Simulation summary

1. amorphous InGaZnO₄ quenched at 270 K/ps, Ga atom (neighbours O at 1.78, 1.84, 1.92 and 1.93 Å; nearest metal Ga at 2.73 Å; 2.01 Å from the defect) at an O vacancy (charge +2; the missing O was bonded to 1 Ga and 2 Zn; nearest metals Ga at 2.0 Å, Ga at 3.0 Å, Zn at 3.0 Å, Zn at 3.0 Å and Ga at 3.1 Å): r2SCAN (remark: not checked against measurements; a learned potential made the glass; includes a lasting rearrangement of the glass; without the cell's charged background, about 0.2 eV higher per unit of positive charge; with the core hole its sign may differ) initial-state Ga 1s binding-energy shift (relative to its element's mean in the defect-free film) 0.76 eV, initial-state Ga 1s binding-energy shift (relative to the same atom without the defect) 0.58 eV
2. Ga-Zn-O in the amorphous phase (Ga:Zn at. ratio 1:2), Ga atom (bonded to 4 O; 3.96 Å from the defect) at an O vacancy holding one H (charge +1; as H on metal; the missing O was bonded to 4 Zn; nearest metals Zn at 1.8 Å, Zn at 2.0 Å, Zn at 2.5 Å, Zn at 3.0 Å and Ga at 3.0 Å): r2SCAN (remark: not checked against measurements; a learned potential made the glass; without the cell's charged background, about 0.2 eV higher per unit of positive charge; with the core hole its sign may differ) initial-state Ga 1s binding-energy shift (relative to its element's mean in the defect-free film) 0.05 eV, initial-state Ga 1s binding-energy shift (relative to the same atom without the defect) 0.47 eV
3. amorphous In-Ga-Zn oxide (In:Ga:Zn = 1:3:2), Ga atom (bonded to 4 O; 2.64 Å from the defect) at an O vacancy holding two H (charge 0; as two H on metals; the missing O was bonded to 2 Ga and 1 Zn; nearest metals Ga at 1.7 Å, Zn at 2.0 Å, Ga at 2.0 Å, Ga at 3.1 Å and In at 3.4 Å): r2SCAN (remark: not checked against measurements; a learned potential made the glass; with the core hole its sign may differ) initial-state Ga 1s binding-energy shift (relative to its element's mean in the defect-free film) -0.04 eV, initial-state Ga 1s binding-energy shift (relative to the same atom without the defect) 0.05 eV
4. amorphous In-Ga-Zn-O (In:Ga:Zn = 2:3:1), Ga atom (bonded to 4 O; 3.35 Å from the defect) at interstitial H (charge -1; as a hydroxyl; nearest metals Zn at 2.5 Å, Ga at 2.5 Å, Ga at 2.6 Å, Ga at 2.8 Å and Ga at 3.2 Å): r2SCAN (remark: not checked against measurements; a learned potential made the glass; metals trap two of the electrons, and in HSE06 such forms are almost never as stable as charge +1; without the cell's charged background, about 0.2 eV higher per unit of positive charge; with the core hole its sign may differ) initial-state Ga 1s binding-energy shift (relative to its element's mean in the defect-free film) -0.29 eV, initial-state Ga 1s binding-energy shift (relative to the same atom without the defect) 0.26 eV